DFT results

[r2SCAN+rVV10] WN(0001)/LiCoO2(0001) interface: minimum distance across the interface d_min = 2.19 Å, dipole potential step across the interface = 4.94 eV
[r2SCAN+rVV10] Fe3Al(110)/AlGaAs2(100) [zincblende (110)] interface: minimum distance across the interface d_min = 2.37 Å, dipole potential step across the interface = 0.65 eV
[r2SCAN+rVV10] CrO2(100)/Sb2Te3(0001) interface: minimum distance across the interface d_min = 2.94 Å, dipole potential step across the interface = 1.37 eV
[r2SCAN+rVV10] LaRh(010)/La2SiO5(10-1) interface: minimum distance across the interface d_min = 2.38 Å, dipole potential step across the interface = 0.37 eV
[r2SCAN+rVV10] Cmcm CaAg(010) on Pmn21 Cu2MgSiSe4(110): minimum distance across the interface d_min = 2.50 Å, dipole potential step across the interface = -1.04 eV
[r2SCAN+rVV10] P21/m MoTe2(001) on F-43m InAs(110): minimum distance across the interface d_min = 3.57 Å, dipole potential step across the interface = -0.06 eV
[r2SCAN+rVV10] Pd3S(001)/MgGeO3(110) interface: minimum distance across the interface d_min = 2.20 Å, dipole potential step across the interface = 0.28 eV
[r2SCAN+rVV10] ScB12(100)/AlGa3N4(010) [wurtzite (11-20)] interface: minimum distance across the interface d_min = 1.48 Å, dipole potential step across the interface = 0.65 eV
[r2SCAN+rVV10] NiSi(111)/Zr2N2S(0001) interface: minimum distance across the interface d_min = 1.83 Å, dipole potential step across the interface = 0.26 eV
[r2SCAN+rVV10] Fm-3m Al(111) on Fm-3m Na2Se(111): minimum distance across the interface d_min = 2.94 Å, dipole potential step across the interface = 1.55 eV
[r2SCAN+rVV10] Pm-3m MgAg(110) on P-43m Cu3NbSe4(110): minimum distance across the interface d_min = 2.54 Å, dipole potential step across the interface = 0.35 eV
[r2SCAN+rVV10] TaO2(100)/RuAs2(010) interface: minimum distance across the interface d_min = 1.85 Å, dipole potential step across the interface = 0.17 eV
[r2SCAN+rVV10] LiZn(110)/Y3GaO6(110) interface: minimum distance across the interface d_min = 1.87 Å, dipole potential step across the interface = 1.87 eV
[r2SCAN+rVV10] C2/m NbSb2(20-1) on P4/nmm SrHCl(001): minimum distance across the interface d_min = 3.38 Å, dipole potential step across the interface = 0.02 eV
[r2SCAN+rVV10] LaCd(110)/InGaO3(11-20) interface: minimum distance across the interface d_min = 2.21 Å, dipole potential step across the interface = -0.37 eV
[r2SCAN+rVV10] WTe2(001)/ZnSnP2(110) interface: minimum distance across the interface d_min = 3.44 Å, dipole potential step across the interface = -0.18 eV
[r2SCAN+rVV10] NiMnSb(111)/BaMg2P2(0001) interface: minimum distance across the interface d_min = 2.49 Å, dipole potential step across the interface = 0.22 eV
[r2SCAN+rVV10] P21/m TaS3(10-1) on C2/c PrNbO4(22-1): minimum distance across the interface d_min = 2.28 Å, dipole potential step across the interface = -0.06 eV
[r2SCAN+rVV10] C2/m TaAs2(20-1) on P-4m2 AlInAs2(100) [zincblende (110)]: minimum distance across the interface d_min = 2.41 Å, dipole potential step across the interface = 0.65 eV
[r2SCAN+rVV10] TmAu(100)/Ta5B6(010) interface: minimum distance across the interface d_min = 2.52 Å
[r2SCAN+rVV10] TaSb2(001)/SrAs(10-10) interface: minimum distance across the interface d_min = 2.52 Å, dipole potential step across the interface = 1.01 eV
[r2SCAN+rVV10] P63mc MoN(10-10) on Fm-3m MgO(100): minimum distance across the interface d_min = 1.98 Å, dipole potential step across the interface = 2.51 eV
[r2SCAN+rVV10] Ni2Si(101)/InN(10-10) interface: minimum distance across the interface d_min = 1.74 Å, dipole potential step across the interface = 0.47 eV
[r2SCAN+rVV10] hexagonal YSi2(10-10)/RuP2(101) interface: minimum distance across the interface d_min = 2.24 Å, dipole potential step across the interface = -0.26 eV